{"compound": "MgVN2", "space_group": "R-3m", "system": "spins ferromagnetic", "method": "DFT (PBEsol)", "elastic constant C13 [GPa]": 118.1, "elastic constant C33 [GPa]": 465.6, "elastic constant C44 [GPa]": 150.5, "largest atomic spin magnetic moment [μB]": 0.218, "Poisson's ratio ν_H in the Hill approximation": 0.202, "aggregate compressional wave velocity V_P [km/s]": 9.750}
{"compound": "Zr3W2", "space_group": "I4/mmm, tetragonal", "system": "ε_[001] = +1.6%, uniaxial", "method": "r2SCAN+SOC", "mean atomic volume [A^3/atom]": 19.9}
{"compound": "ordered Zr0.5Hf0.5O2", "space_group": "Pmmm, orthorhombic", "method": "r2SCAN+rVV10", "remark": "doubtful: it includes the strain energy of another functional's geometry", "formation enthalpy [eV atom⁻¹]": -3.86}
{"compound": "CaO2", "space_group": "I4/mmm, tetragonal", "system": "under 4 GPa pressure", "method": "HSE06 hybrid DFT", "calculated E_g (direct) [eV]": 4.921}
{"compound": "Cd4MgO5", "space_group": "I4/m", "method": "r2SCAN meta-GGA", "mean atomic volume [A^3/atom]": 12.5}
{"compound": "TiNb2NiCu6", "space_group": "P4mm, tetragonal", "method": "AM05", "DOS within ~0.2 eV of E_F [states/eV per atom]": 0.823}
{"compound": "CoNi3Sn2", "space_group": "P-3m1, trigonal", "method": "BEEF-vdW", "DOS within ~0.2 eV of E_F [states/eV per atom]": 0.682}
{"compound": "Au3Sb2", "space_group": "Ibam", "method": "BEEF-vdW", "remark": "doubtful: it includes the strain energy of another functional's geometry", "formation enthalpy [eV atom⁻¹]": 0.04}
{"compound": "Sr2PtNi3", "space_group": "R-3m", "method": "HSE06 hybrid DFT", "lowest zone-centre optic mode frequency (negative when imaginary) [cm⁻¹]": 79.73}
{"compound": "Pd6Cu2Zn", "space_group": "Fmmm", "method": "r2SCAN meta-GGA", "Debye temperature (elastic) [K]": 306.2}
{"compound": "Mg2Pt9Ir", "space_group": "P4/mmm, tetragonal", "method": "HISS", "remark": "doubtful", "largest atomic spin magnetic moment [μB]": 1.488}
{"compound": "SrPtSn", "space_group": "P2_13, cubic", "system": "cell parameters taken from SrPtGe", "method": "r2SCAN meta-GGA", "DOS within ~0.4 eV of E_F [states/eV per atom]": 0.319}